Calculated properties

Q: What does r²SCAN + transition-state theory with a kT/h prefactor give for an O vacancy near the interface of HfO₂ on SiO₂ on Si(001) (0.7 Å into the amorphous SiO2 from interface 1, the upper (001) face of Si against SiO2, total charge 0, reaction: Si-Si + HF → Si-F + H-Si) (remark: one path at one site in one model; an end point may not be fully relaxed; not checked against measurements)?
A: The decadic logarithm of the ZPVE-corrected rate constant of the reverse reaction in s⁻¹ at 125 °C is -21.1 and the decadic logarithm of the ZPVE-corrected rate constant of the reverse reaction in s⁻¹ at 400 °C is -7.0.

Q: What does HISS + transition-state theory with a kT/h prefactor give for a-Al₂O₃/a-In₃GaZn₂O₈ interface with a nearby oxygen vacancy (1.4 Å into the amorphous Al2O3 from interface 2, total charge +1, reaction: H in the O vacancy → the vacancy + H on a nearby anion) (remark: one path at one site in one model; the products have a lower arrangement; not checked against measurements)?
A: The decadic logarithm of the ZPVE-corrected rate constant of the reverse reaction in s⁻¹ at 125 °C is 5.0 and the decadic logarithm of the ZPVE-corrected rate constant of the reverse reaction in s⁻¹ at 400 °C is 8.5.

Q: What does HSE06 + transition-state theory with a kT/h prefactor give for a-HfO₂/a-In₃GaZn₂O₈ interface with a nearby oxygen vacancy (2.9 Å into the amorphous In3GaZn2O8 from interface 1, total charge 0, reaction: the O vacancy + H2 → 2 H on its cations) (remark: one path at one site in one model; not checked against measurements)?
A: The decadic logarithm of the ZPVE-corrected rate constant of the reverse reaction in s⁻¹ at 125 °C is -1.8 and the decadic logarithm of the ZPVE-corrected rate constant of the reverse reaction in s⁻¹ at 400 °C is 4.4.

Task: estimate the HSE06 + transition-state theory with a kT/h prefactor result for O vacancy near the amorphous SiO₂/amorphous InGaZnO₄ interface (model 2) (0.5 Å into the amorphous SiO2 from interface 2, total charge +2, reaction: H in the O vacancy + H on a nearby anion → the vacancy + H2) (remark: one path at one site in one model; not checked against measurements).
Answer: decadic logarithm of the ZPVE-corrected rate constant of the reverse reaction in s⁻¹ at 125 °C 5.1 and decadic logarithm of the ZPVE-corrected rate constant of the reverse reaction in s⁻¹ at 400 °C 8.5